{"formula": "bare W(110)", "case": "reaction MoCl5 → MoCl5* (between the inhibitors) at a full inhibitor layer of pinacolborane (bound by HBpin → BC6H12O2* + ½ H2; 2.7 per nm²), 1.48 nm² cell", "xc": "rev-vdW-DF2//r²SCAN+rVV10", "remark": "not checked against measurements; the inhibitors move aside, over an unknown barrier", "reaction energy with the products still adsorbed, referenced to the separated reactants [eV]": -3.10}
{"formula": "(101) surface of α-cristobalite SiO2 with an areal chlorine density of 4.9 nm⁻²", "case": "MoOCl4 adsorbed, 1.63 nm² surface unit cell", "xc": "r²SCAN+rVV10", "Δμ_z of the cell on adsorption, with z along the outward normal and positive meaning positive end outward [e Å]": -0.15, "ZPE correction to the adsorption energy [eV]": 0.02, "entropy of adsorption in the harmonic approximation at 250 °C and 1 bar [J/(mol K)]": -169}